Crystal, Symmetry, Case, Theory, Remark, Highest phonon wavenumber at q = 0 (without LO–TO splitting) [cm⁻¹]
InAl2NAs2, Cm, in the InAl2NSb2 lattice, PBEsol, without LO-TO splitting, 816
Sr2MnO2Cl2, I4/mmm, -1.6% uniaxial strain along [001], r2SCAN, without LO-TO splitting, 487
LaNb2Ru3 intermetallic, P4/mmm, "(100) plane strained biaxially by +2.4%, remaining dimensions unchanged", r2SCAN, without LO-TO splitting, 261
TaPt intermetallic, Cmcm, (010)-plane biaxial strain: +3%, r2SCAN, without LO-TO splitting, 164
YAgAu2 intermetallic, I4/mmm, -, MACE-MPA-0 (machine-learned potential), without LO-TO splitting, 137
Cu2GaAlS3Se, P1, in the Cu2InAlS3Se lattice, r2SCAN, without LO-TO splitting, 394
SnGe3S4, Pm, (001)-plane biaxial strain: -1.2%, rVV10, without LO-TO splitting, 299
TiIrRhCd intermetallic, I-4m2, in the TiIrRhIn lattice, r2SCAN, without LO-TO splitting, 224
CsRb2KH4 (cesium rubidium potassium hydride), Cmmm, -, BEEF-vdW, without LO-TO splitting, 719
LaPt3Al2 intermetallic, P6/mmm, -, r2SCAN, without LO-TO splitting, 369
TlCl2Br, Cm, at p = 1.5 GPa, SevenNet-l3i5+D3(BJ) (machine-learned potential), without LO-TO splitting, 231
TaNb3C2As2, P3m1, -, r2SCAN, without LO-TO splitting, 608
Ge4S5Se3, Pm, -, rVV10, without LO-TO splitting, 344
MgCu2ZrTe4, I-42m, -, PBEsol, without LO-TO splitting, 247
NbCoPb intermetallic, F-43m, -, r2SCAN, without LO-TO splitting, 239
CdZrSeO6, P312, -, LDA, without LO-TO splitting, 679